Computed values

crystal; functional; shortest distance across [Å]; interface dipole [eV]
TiN(100) on an AlSb(110) substrate; r²SCAN+rVV10; 1.98; -1.68
HfC(100) on a CaO(100) substrate, lattice match 2; r²SCAN+rVV10; 2.16; 1.58
Fm-3m Ag(111) on R-3m Ba3V2O8(0001); r²SCAN+rVV10; 3.09; 1.92
Zr(101̄1) on a NaLuS₂(0001) substrate, lattice match 2; r²SCAN+rVV10; 2.79; 3.03
Ta₃AlC₂(0001) on a t-HfO₂(101) substrate; r²SCAN+rVV10; 2.06; 1.25
Ca(110) on a Ge(110) substrate, lattice match 3; r²SCAN+rVV10; 2.89; -1.65
Pm-3n Nb3Ge(111) on R-3m Bi2Te3(0001); r²SCAN+rVV10; 2.85; -0.585
Co₂AlSi₂(011̄1) on a MgO(100) substrate; r²SCAN+rVV10; 1.84; 2.47